a free-standing (001) slab of monoclinic (P21/c) Hf0.5Zr0.5O2 with 6 cation layers (2×1 lateral cell, Hf and Zr alternating plane by plane, bare surfaces, 2 Dy on Hf sites and 1 O vacancy per 53 Å² cell, dopants in the second cation layer in from the face with the lower vacuum level before doping) was studied in r²SCAN on r²SCAN+rVV10 geometries (remark: not checked against measurements), where its energy of solution per Dy ion, bixbyite Dy2O3 taken up, monoclinic HfO2 given off equals 0.501 eV per Dy and its ΔE_vac(doped) − ΔE_vac(undoped), both taken as the originally higher-E_vac face minus the originally lower one equals -0.62 eV.